a single Ti adatom on Ti(0001) with the in-plane lattice compressed by 1.5% in both directions was studied in DFT (PBEsol), where its shortest adatom–Ti bond length at the saddle point of the hop with the lowest activation energy equals 2.53 Å, its adatom z coordinate at the saddle point of the easiest hop, with the clean surface's topmost atom at z = 0 equals 1.85 Å and its abs(μ_spin) on the adatom (Hirshfeld, easiest-hop saddle) equals 1.04 μB.

Within r2SCAN+rVV10, an isolated Ir adatom on the bare TiN(100) surface is found to have a shortest adatom–Ti bond length at the saddle point of the hop with the lowest activation energy of 2.36 Å, an adatom z coordinate at the saddle point of the easiest hop, with the clean surface's topmost atom at z = 0 of 1.99 Å, an atoms-in-molecules (AIM) charge at the saddle point of the minimum-barrier hop of -0.85 e and an abs(μ_spin) on the adatom (Hirshfeld, easiest-hop saddle) of 0.00 μB.